Calculated properties

WC gives a rhombohedral Pd(0001) slab (R-3m) (film thickness 13.6 Å) an electronic density of states near the Fermi level (within about 0.2 eV) of 2.308 states/eV per atom.
PBEsol predicts that the (110) surface of YAuCuIn (F-43m) (9.5 Å film) has an electronic density of states near the Fermi level (within about 0.2 eV) of 0.533 states/eV per atom.
r2SCAN gives a tetragonal LaCoPdSb2(110) slab (P4/nmm) (film thickness 6.8 Å) a mean NN distance of 2.649 Å, a separation of the film's two opposite outermost atomic planes of 4.995 Å and a min. internuclear distance of 2.424 Å.
HSE03 predicts that tetragonal SrMg4Ge3 (P4/mmm) has an electronic density of states near the Fermi level (within about 0.4 eV) of 0.135 states/eV per atom.
MS1 gives Se substituting for P in CuPS (Pnma) (1 in 8) (remark: doubtful: it includes the strain energy of another functional's geometry) a substitution energy E_sub of 1.4 eV.
HSE06+D3 gives monoclinic SiTe (C2) an average interlayer spacing of 6.997 Å.
r2SCAN+rVV10+SOC predicts that orthorhombic ScIn2N3 (Immm) has a formation enthalpy of -0.7 eV atom⁻¹.
r2SCAN predicts that triclinic ordered Hf4Al0.5Ga1.5S (P1) has a formation enthalpy of -0.8 eV atom⁻¹.
r2SCAN predicts that a tetragonal V5Al3(100) slab (I-4m2) (film thickness 5.5 Å) has a WF of 4.6 eV.
PBEsol gives the neutral point defect V_Pd (site 4 of 4) in monoclinic Ca3MgPd8 (Cm) (36-atom simulation cell) an electronic density of states near the Fermi level (within about 0.4 eV) of 0.535 states/eV per atom.
LDA predicts that a monoclinic TiAgIn(100) slab (C2/m) (film thickness 14.3 Å) has a net spin moment of 0.0 μ_B/atom.
HISS gives a tetragonal MgHfNi2Bi2(110) slab (I-42d) (film thickness 6.5 Å) an ionization potential (IP) of 4.1 eV.
r2SCAN+D3(BJ) predicts that trigonal CrS2 (P-3m1) has a volume per atom of 16 Å³ per atom.
vdW-DF2 gives CaLa2Ag6 (P6/mmm) a calculated energy gap of 0.0 eV.
r2SCAN predicts that hexagonal KAuCl2 (P6_3/mmc) has a volume per atom of 38 Å³ per atom.
r2SCAN+SOC gives a tetragonal Cs2CuAuCl6(100) slab (I4/mmm) (film thickness 14.2 Å) a surface energy σ of 0.1 J/m2.
rVV10 predicts that orthorhombic CrGaSe3 (Cmc2_1) has a Voigt–Reuss–Hill shear modulus of 19.71 GPa, a Young's modulus E in the Hill approximation of 50.98 GPa, a maximum atom-resolved spin moment of 2.933 μ_B and an isotropic Poisson ratio (VRH) of 0.293.
HSE06 gives trigonal ordered Ge1.75Si0.25C (P3m1) an electronic density of states near the Fermi level (within about 0.4 eV) of 0.133 states/eV per atom.
HLE17 gives Ag2TeI4 (I4/m) a calculated minimum vertical band gap of 1.804 eV.
PBEsol predicts that trigonal Co2Ni3Cu (P-3m1) has an electronic density of states near the Fermi level (within about 0.4 eV) of 1.224 states/eV per atom, a spin polarization near the Fermi level of -62.09 % and a maximum atom-resolved spin moment of 1.698 μ_B.
r2SCAN predicts that a hexagonal Hf3Ti3GeSi2(10-10) slab (P-62m) (film thickness 12.1 Å) has a WF of 3.9 eV.
HSE06 gives triclinic K4Li3AgTi2S8 (P1) a median optical transition energy of 6.464 eV.
LDA predicts that the neutral point defect Nb_Ta in orthorhombic ordered LiTa0.5Nb0.5O3 (Pmm2) (vs. pure elements, 40 atoms/cell) (remark: doubtful: it includes the strain energy of another functional's geometry) has an E_form of 0.5 eV.
MACE-MPA-0 (machine-learned potential) gives tetragonal Ac4Ag4O4SeS3 (I4mm) a Voigt–Reuss–Hill shear modulus of 33.63 GPa, a Young's modulus E in the Hill approximation of 87.39 GPa, a c11 of 137.3 GPa, a c12 of 47.53 GPa, a c13 of 49.37 GPa and a c33 of 95.04 GPa.